1. Pd6NiSn intermetallic (P4/mmm): PET-OMat-S (machine-learned potential) elastic constant C44 65.17 GPa, Poisson's ratio (Hill average) 0.377, longitudinal speed of sound in a polycrystal 4.372 km/s, transverse speed of sound in a polycrystal 1.944 km/s, elastic Debye temperature 262.6 K
2. Nb2MoNi intermetallic (Fm-3m): BEEF-vdW elastic constant C44 75.72 GPa, Poisson's ratio (Hill average) 0.363, longitudinal speed of sound in a polycrystal 5.539 km/s, transverse speed of sound in a polycrystal 2.565 km/s, elastic Debye temperature 341.9 K
3. In4Al3NSb6 (R3m): PET-OMat-S (machine-learned potential) elastic constant C44 17.42 GPa, Poisson's ratio (Hill average) 0.389
4. W5Mo3 intermetallic (P4/mmm): EAM (force field) elastic constant C44 139.1 GPa, Poisson's ratio (Hill average) 0.289, longitudinal speed of sound in a polycrystal 5.516 km/s, transverse speed of sound in a polycrystal 3.004 km/s, elastic Debye temperature 396.8 K
5. Mg3Zn4STe6 (R3m): MACE-MPA-0 (machine-learned potential) elastic constant C44 14.37 GPa, Poisson's ratio (Hill average) 0.322, longitudinal speed of sound in a polycrystal 3.888 km/s, transverse speed of sound in a polycrystal 1.991 km/s, elastic Debye temperature 213.0 K
6. tantalum nickel germanide (TaNi3Ge2) (P63/mmc): PET-OMat-S (machine-learned potential) elastic constant C44 43.02 GPa, Poisson's ratio (Hill average) 0.359, longitudinal speed of sound in a polycrystal 4.964 km/s, transverse speed of sound in a polycrystal 2.330 km/s, elastic Debye temperature 330.9 K
7. Sr2NiCu intermetallic (P63/mmc): MACE-MPA-0 (machine-learned potential) elastic constant C44 7.38 GPa, Poisson's ratio (Hill average) 0.289, longitudinal speed of sound in a polycrystal 3.298 km/s, transverse speed of sound in a polycrystal 1.796 km/s, elastic Debye temperature 190.6 K
8. In3PAs2 (P-3m1): DFT (PBEsol) elastic constant C44 42.35 GPa, Poisson's ratio (Hill average) 0.326, longitudinal speed of sound in a polycrystal 4.147 km/s, transverse speed of sound in a polycrystal 2.106 km/s, elastic Debye temperature 251.4 K
9. magnesium manganese nickel nitride (MgMnNi2N) (P4/mmm): MACE-MPA-0 (machine-learned potential) elastic constant C44 62.21 GPa, Poisson's ratio (Hill average) 0.305, longitudinal speed of sound in a polycrystal 6.057 km/s, transverse speed of sound in a polycrystal 3.207 km/s, elastic Debye temperature 472.0 K
10. MnPdNi6 intermetallic (P-6m2): PET-OMat-S (machine-learned potential) elastic constant C44 53.66 GPa, Poisson's ratio (Hill average) 0.332, longitudinal speed of sound in a polycrystal 5.495 km/s, transverse speed of sound in a polycrystal 2.759 km/s, elastic Debye temperature 405.8 K
11. RuFe3Al4 intermetallic (P4/mmm): PET-OMat-S (machine-learned potential) elastic constant C44 120.7 GPa, Poisson's ratio (Hill average) 0.303, longitudinal speed of sound in a polycrystal 6.475 km/s, transverse speed of sound in a polycrystal 3.445 km/s, elastic Debye temperature 495.4 K
12. zirconium aluminum boride (Zr2AlB) (R-3m): MACE-MPA-0 (machine-learned potential) elastic constant C44 62.65 GPa, Poisson's ratio (Hill average) 0.320, longitudinal speed of sound in a polycrystal 5.730 km/s, transverse speed of sound in a polycrystal 2.950 km/s, elastic Debye temperature 375.6 K
13. MgB2Se4 (I4/m): SevenNet-l3i5 (machine-learned potential) elastic constant C44 15.76 GPa, Poisson's ratio (Hill average) 0.148, longitudinal speed of sound in a polycrystal 3.341 km/s, transverse speed of sound in a polycrystal 2.148 km/s, elastic Debye temperature 252.6 K
14. tantalum monoboride (Fm-3m): AM05 elastic constant C44 131.0 GPa, Poisson's ratio (Hill average) 0.232, longitudinal speed of sound in a polycrystal 6.142 km/s, transverse speed of sound in a polycrystal 3.627 km/s, elastic Debye temperature 525.3 K
15. palladium iridium silicide (PdIrSi2) (P4mm): DFT (PBEsol) elastic constant C44 112.9 GPa
16. PbRhF6 (R-3): SevenNet-l3i5 (machine-learned potential) elastic constant C44 20.94 GPa, Poisson's ratio (Hill average) 0.240, longitudinal speed of sound in a polycrystal 2.514 km/s, transverse speed of sound in a polycrystal 1.470 km/s, elastic Debye temperature 190.3 K